First-principles data

In5GaN6 (P31m), mercury substituting for indium (Hg_In) (site 2 of 2), 1 in 15
functional: DFT-HSE06
calculated largest Eg near the Fermi energy: 0.734 eV
calculated gap between the highest occupied and lowest unoccupied levels: 0.000 eV

21R-SiC (R3m), Al substituting for Si (site 7 of 7), 4.76% Al
functional: GFN1-xTB (tight binding)
calculated largest Eg near the Fermi energy: 2.072 eV
calculated gap between the highest occupied and lowest unoccupied levels: 0.000 eV
lab value: undoped SiC (21R, R3m): band gap 2.86 eV (exciton energy gap, at 4.2 or 6 K)